Simulation summary

With LAK, we obtain for Sc2NbVAl4Sb4 (No. 21) (remark: doubtful: it includes the strain energy of another functional's geometry) a formation energy from the elements of -0.14 eV atom⁻¹.
With DFT (PBEsol), we obtain for PtPdSi2 (No. 11) a formation energy from the elements of -0.70 eV atom⁻¹.
Calculations on Ti2C (R-3m) with DFT (PBE) yield a formation energy from the elements of -0.68 eV atom⁻¹.
With DFT (PBE), we obtain for Hf4TiN5 (No. 166) a formation energy from the elements of -1.74 eV atom⁻¹.
With revTPSS, we obtain for Ni7PtGeSi3 (No. 6) (remark: doubtful: it includes the strain energy of another functional's geometry) a formation energy from the elements of -0.55 eV atom⁻¹.
Calculations on TiTaSi4 (No. 22) with DFT (PBEsol) yield a formation energy from the elements of -0.63 eV atom⁻¹.
Calculations on In3GaTe4 (I422) with optB86b-vdW (remark: doubtful: it includes the strain energy of another functional's geometry) yield a formation energy from the elements of -0.24 eV atom⁻¹.
Calculations on alpha-sodium disulfide (No. 189) with PBE+D3(BJ) (remark: doubtful: it includes the strain energy of another functional's geometry) yield a formation energy from the elements of -0.96 eV atom⁻¹. Experimentally, it has a formation enthalpy of -397 kJ/mol for Na2S2 (298 K).
Calculations on SrIn2P2 (No. 194) with PET-OMAD-S+D3(BJ) (machine-learned potential) yield a formation energy from the elements of -0.62 eV atom⁻¹.
With MACE-MPA-0 (machine-learned potential), we obtain for LuGaO3 (No. 194) a formation energy from the elements of -2.94 eV atom⁻¹.
With PBE+D3(BJ), we obtain for Hg2Zn3S4Se (No. 160) (remark: doubtful: it includes the strain energy of another functional's geometry) a formation energy from the elements of -0.53 eV atom⁻¹.
Calculations on beta-copper mercury iodide (No. 121) with MACE-MPA-0 (machine-learned potential) yield a formation energy from the elements of -0.38 eV atom⁻¹.